fluorinated monoclinic HfO2(-111), with 18.3 F per nm², reaction Hf(OiPr)4* → Hf vacancy + Hf(OiPr)4(g) at a top Hf atom (originally bonded to 6 F; already out on the surface, 6.3 Å from its lattice site), in a rebuilt form of the surface, 1.31 nm² cell / rev-vdW-DF2//r2SCAN+rVV10 (remark: not checked against measurements; includes a rearrangement of the surface; the surface has many rebuilt forms, and lower ones may exist; the surface is metastable, as it has a lower form) / energy required for desorption of the etch product: 3.35 eV
pristine bixbyite In2O3(111) surface, reaction InCl3(CO)2* + 3 H* (on O) → In vacancy holding 3 H + InCl3(CO)2(g) at a top In atom (originally bonded to 5 O), lateral cell area of 1.78 nm² / rev-vdW-DF2//r2SCAN+rVV10 (remark: not checked against measurements; a state may be metastable) / energy required for desorption of the etch product: 2.38 eV
SnF4(001), reaction Sn(CF3COO)4* → Sn vacancy + Sn(CF3COO)4(g) at a top Sn atom (originally bonded to 6 F), 1.65 nm² cell / HSE06-D3(BJ)//r2SCAN+rVV10 (remark: not checked against measurements; a state may be metastable) / energy required for desorption of the etch product: 2.78 eV
SrF2(111), reaction Sr(CH3COO)* + F* → Sr vacancy + SrF(CH3COO)(g) at a top Sr atom (originally bonded to 7 F), 1.29 nm² cell / ωB97M-V//r2SCAN+rVV10 (remark: not checked against measurements) / energy required for desorption of the etch product: 6.29 eV